DFT results

When the etch step (*O)2Si(CH3)2 + HF(g) + H2O(g) → (*O)SiF(CH3)2 + *OH + H2O(g) (HF breaking the Si-O back bond, with H2O as the proton's relay) on a-SiO2 (4.1 Si-CH3/nm²) (at the Si that starts bonded to O at 1.64, O at 1.65, C at 1.84 and C at 1.85 Å, whose 1.65 Å bond breaks, 1.45 nm² cell) is calculated with RPBE//r2SCAN+rVV10 (remark: r2SCAN+rVV10 missed its lab check on barriers; may include the release of crowding strain; one patch of a glass that a learned potential made; one site of one small amorphous model), the transition state energy E_TS referenced to the free reactants is 1.09 eV and the reverse activation barrier with respect to the adsorbed final state is 1.39 eV.